Within DFT-r2SCAN, CaEu4N3 (space group C2/m, No. 12) is found to have a magnetic moment of 3.61 μB per atom. SrAlSi (space group P-6m2, No. 187) was studied in DFT-PBE, where its magnetic moment equals 0.00 μB per atom. Within DFT-HSE06, Cs2Zn3O4 (space group C2/c, No. 15) is found to have a magnetic moment of 0.00 μB per atom. Ta2Nb3VN3 (space group Cm, No. 8) was studied in DFT-PBEsol, where its magnetic moment equals 0.00 μB per atom. Within DFT-r2SCAN, MgZnS2 (space group Pmc21, No. 26) is found to have a magnetic moment of 0.00 μB per atom. Within HSEsol, Tl2Te3 (space group C2/c, No. 15) is found to have a magnetic moment of 0.00 μB per atom. Within DFT-PBE, ScRh4Al8 (space group I4/mmm, No. 139) is found to have a magnetic moment of 0.00 μB per atom. TlCrF3 (space group I4/mcm, No. 140) was studied in r²SCAN+U, where its magnetic moment equals 0.00 μB per atom. Within rev-vdW-DF2, CdZnS2Cl (space group P-3m1, No. 164) is found to have a magnetic moment of 0.00 μB per atom. Within DFT-PBE, Ta4Nb2As3 (space group Amm2, No. 38) is found to have a magnetic moment of 0.00 μB per atom. Within DFT-r2SCAN, NaEuIr4P4 (space group P4/mmm) is found to have a magnetic moment of 0.70 μB per atom. YMgTl (space group F-43m, No. 216) was studied in DFT-r2SCAN, where its magnetic moment equals 0.00 μB per atom. Sr3Au8Sn3 (space group C2/m, No. 12) was studied in DFT-r2SCAN, where its magnetic moment equals 0.00 μB per atom. Within DFT-PBE, BaNiO2 (space group Cmcm, No. 63) is found to have a magnetic moment of 0.00 μB per atom. Within r²SCAN+rVV10, AlNbO4 (space group Pnnm, No. 58) is found to have a magnetic moment of 0.00 μB per atom. PdSn (space group Fm-3m, No. 225) was studied in DFT-r2SCAN, where its magnetic moment equals 0.00 μB per atom. La2NCl3 (space group Ibam) was studied in DFT-HSE06, where its magnetic moment equals 0.00 μB per atom. Within DFT-r2SCAN, MgAu2O4 (space group I41, No. 80) is found to have a magnetic moment of 0.00 μB per atom. Within r²SCAN+rVV10, RbNiCrCl6 (space group R3) is found to have a magnetic moment of 0.56 μB per atom. Within r²SCAN+U, LiAlV4O6 (space group C2) is found to have a magnetic moment of 0.00 μB per atom. TlNO3 (space group Pnma, No. 62) was studied in DFT-PBEsol, where its magnetic moment equals 0.00 μB per atom. Within r²SCAN+D4, W3Se4 (space group R-3, No. 148) is found to have a magnetic moment of 0.00 μB per atom. CuGaTe2 (space group Pna21, No. 33) was studied in r²SCAN+rVV10, where its magnetic moment equals 0.00 μB per atom. Rb2CdI4 (space group Fd-3m, No. 227) was studied in r²SCAN+rVV10, where its magnetic moment equals 0.00 μB per atom.